PbEuS2 (P4/mmm) by r2SCAN+rVV10 => crystallographic density D_x 6.81 g cm⁻³, signed distance to the hull of all other phases (positive above) 3 meV per atom, cohesive energy (E_coh) 4.49 eV/atom, D(E_F) 0.07 per eV per atom
BaThTi2O6 (P-1) by r2SCAN+U => crystallographic density D_x 7.15 g cm⁻³
YLiTe₂ (No. 164) by r2SCAN+rVV10 => crystallographic density D_x 5.12 g cm⁻³, signed distance to the hull of all other phases (positive above) -39 meV per atom
Mn₂OCl₂ (No. 70) by r2SCAN+U+rVV10 => crystallographic density D_x 3.65 g cm⁻³, signed distance to the hull of all other phases (positive above) 61 meV per atom
CuBS2 (Pmc21) by DFT-r2SCAN => crystallographic density D_x 4.07 g cm⁻³, signed distance to the hull of all other phases (positive above) 44 meV per atom, cohesive energy (E_coh) 4.40 eV/atom
VP2O7 (I212121) by r2SCAN+U => crystallographic density D_x 2.90 g cm⁻³, signed distance to the hull of all other phases (positive above) 29 meV per atom
Ni₂LiF₆ (No. 149) by r2SCAN+U => crystallographic density D_x 4.07 g cm⁻³
cubic perovskite TaKO₃ by DFT-r2SCAN => crystallographic density D_x 7.01 g cm⁻³, signed distance to the hull of all other phases (positive above) -86 meV per atom, cohesive energy (E_coh) 6.39 eV/atom; vs lab value: density = 7.012 g/cm³ (cubic perovskite)
Ir₇Lu₄Ge₆ (No. 229) by DFT-r2SCAN => crystallographic density D_x 14.55 g cm⁻³, signed distance to the hull of all other phases (positive above) -132 meV per atom, cohesive energy (E_coh) 6.26 eV/atom, D(E_F) 0.29 per eV per atom
GeAsS (No. 164) by r2SCAN+D4 => crystallographic density D_x 4.63 g cm⁻³, D(E_F) 0.019 per eV per atom
MgAl2Te4 (I-4) by r2SCAN+rVV10 => crystallographic density D_x 4.34 g cm⁻³, signed distance to the hull of all other phases (positive above) -19 meV per atom, cohesive energy (E_coh) 3.45 eV/atom
Fe₃Te₃O₁₄ (No. 1) by r2SCAN+U => crystallographic density D_x 5.88 g cm⁻³, signed distance to the hull of all other phases (positive above) 112 meV per atom
MnNi₃Ag₄O₈ (No. 166) by DFT-r2SCAN => crystallographic density D_x 7.13 g cm⁻³, cohesive energy (E_coh) 4.21 eV/atom, D(E_F) 0.307 per eV per atom
LiOH·2H₂O (No. 1) by r2SCAN+rVV10 => crystallographic density D_x 1.59 g cm⁻³, signed distance to the hull of all other phases (positive above) 29 meV per atom, cohesive energy (E_coh) 3.68 eV/atom
GaOsTi (No. 194) by DFT-PBE => crystallographic density D_x 11.35 g cm⁻³, signed distance to the hull of all other phases (positive above) 246 meV per atom, cohesive energy (E_coh) 5.72 eV/atom, D(E_F) 0.91 per eV per atom
tetragonal GeS2 (I-42d) by r2SCAN+rVV10 => crystallographic density D_x 3.25 g cm⁻³, signed distance to the hull of all other phases (positive above) -118 meV per atom, cohesive energy (E_coh) 3.80 eV/atom; vs lab value: GeS2 (orthorhombic, Fdd2): density = 2.94 g/cm³ (single crystal); GeS2 (phase not stated): cohesive energy = 3.63 eV per atom (heats of formation)
Ga₂PtY (No. 63) by DFT-r2SCAN => crystallographic density D_x 9.60 g cm⁻³, signed distance to the hull of all other phases (positive above) -38 meV per atom, cohesive energy (E_coh) 4.89 eV/atom, D(E_F) 0.35 per eV per atom
Al₂HgTe₂Cl₄ (No. 4) by r2SCAN+D4 => crystallographic density D_x 4.01 g cm⁻³, signed distance to the hull of all other phases (positive above) 71 meV per atom
CoU (No. 199) by DFT-r2SCAN => crystallographic density D_x 16.09 g cm⁻³, signed distance to the hull of all other phases (positive above) -66 meV per atom, cohesive energy (E_coh) 5.22 eV/atom, D(E_F) 0.84 per eV per atom; vs lab value: density = 15.37 g/cm³ (body-centered cubic)
SnAu₅K₄ (No. 8), without spin polarization by DFT-r2SCAN => crystallographic density D_x 7.31 g cm⁻³, cohesive energy (E_coh) 2.73 eV/atom, D(E_F) 0.29 per eV per atom
La3Nb3Mo7S23 (C2/m) by r2SCAN+rVV10 => crystallographic density D_x 5.06 g cm⁻³, cohesive energy (E_coh) 5.43 eV/atom, D(E_F) 0.08 per eV per atom
Li3Mn4O7 (R3) by DFT-r2SCAN => crystallographic density D_x 4.62 g cm⁻³, signed distance to the hull of all other phases (positive above) 35 meV per atom, cohesive energy (E_coh) 4.80 eV/atom
BiSn₂Al₂Na₃ (No. 36) by r2SCAN+rVV10 => crystallographic density D_x 4.39 g cm⁻³, signed distance to the hull of all other phases (positive above) 95 meV per atom, cohesive energy (E_coh) 2.71 eV/atom, D(E_F) 0.236 per eV per atom
TaV2PN (Cmcm) by DFT-r2SCAN => crystallographic density D_x 9.15 g cm⁻³, signed distance to the hull of all other phases (positive above) 114 meV per atom, cohesive energy (E_coh) 6.07 eV/atom, D(E_F) 0.64 per eV per atom
orthorhombic Fe₂P by DFT-PBE => crystallographic density D_x 7.29 g cm⁻³, signed distance to the hull of all other phases (positive above) -28 meV per atom, cohesive energy (E_coh) 4.91 eV/atom, D(E_F) 1.06 per eV per atom; vs lab value: density = 6.86 g/cm³ (allabogdanite)
WOCl2 (P42/mcm) by r2SCAN+U => crystallographic density D_x 5.18 g cm⁻³, signed distance to the hull of all other phases (positive above) 78 meV per atom; vs lab value: WOCl2 (monoclinic): density = 5.92 g/cm³
CrLiF₅ (No. 14) by r2SCAN+U => crystallographic density D_x 3.38 g cm⁻³
PbTlF₃ (No. 129) by r2SCAN+rVV10 => crystallographic density D_x 8.25 g cm⁻³, signed distance to the hull of all other phases (positive above) 16 meV per atom, cohesive energy (E_coh) 3.92 eV/atom
BeNa₃Cl₅ (No. 225) by r2SCAN+rVV10 => crystallographic density D_x 1.85 g cm⁻³, signed distance to the hull of all other phases (positive above) 102 meV per atom, cohesive energy (E_coh) 3.45 eV/atom
Sn₆Na₅ (No. 1) by DFT-r2SCAN => crystallographic density D_x 4.03 g cm⁻³, signed distance to the hull of all other phases (positive above) 81 meV per atom, cohesive energy (E_coh) 2.43 eV/atom, D(E_F) 0.40 per eV per atom
Fe7Pd5 (P4/mmm) by DFT-r2SCAN => crystallographic density D_x 9.54 g cm⁻³, signed distance to the hull of all other phases (positive above) 6 meV per atom, cohesive energy (E_coh) 4.52 eV/atom, D(E_F) 0.59 per eV per atom
Nb₄KO₆ (No. 123) by DFT-PBE => crystallographic density D_x 5.83 g cm⁻³, signed distance to the hull of all other phases (positive above) -16 meV per atom, cohesive energy (E_coh) 6.59 eV/atom, D(E_F) 0.30 per eV per atom